First-principles data

With r²SCAN with HSE06 band edges, we obtain for a Mg_i center in MgBeSe2 (I-42d) (remark: further charges may be stable) a full width at half maximum of the emission band at 300 K for hole capture at charge 0 of 0.51 eV.
Calculations on a W_Ta center in strontium gallium tantalate (Sr2GaTaO6) (I4/m) with r²SCAN with HSE06 band edges (remark: further charges may be stable) yield a full width at half maximum of the emission band at 300 K for hole capture at charge 0 of 0.70 eV.
With r²SCAN with HSE06 band edges, we obtain for an O_i center in anatase titania (I4_1/amd) (remark: further charges may be stable) an emission FWHM at 300 K for electron capture in charge state +3 of 0.73 eV.
With r²SCAN with HSE06 band edges, we obtain for a Nb_La center in lanthanum niobate (LaNbO4) (I4_1/a) a full width at half maximum of the emission band at 300 K for hole capture at charge +1 of 0.58 eV.
Calculations on vanadium at the Y position in BaY2Si2O7F2 (P-1) (site 2i at 0.17 0.2 0.62) with r²SCAN with HSE06 band edges yield a full width at half maximum of the emission band at 300 K for hole capture at charge -1 of 0.73 eV.
Calculations on a W_Ta center in Aurivillius-phase SBT (Cmc2_1) with r²SCAN with HSE06 band edges (remark: further charges may be stable) yield a full width at half maximum of the emission band at 300 K for hole capture at charge 0 of 0.62 eV.
With r²SCAN with HSE06 band edges, we obtain for a N_O center in Rh2O3(II)-type indium(III) oxide (site 8d at 0.15 0.39 0.4) a full width at half maximum of the emission band at 300 K for hole capture at charge -1 of 0.53 eV.
Calculations on a Ca_i center in scheelite-type calcium selenate with r²SCAN with HSE06 band edges (remark: further charges may be stable) yield a full width at half maximum of the emission band at 300 K for hole capture at charge 0 of 0.70 eV.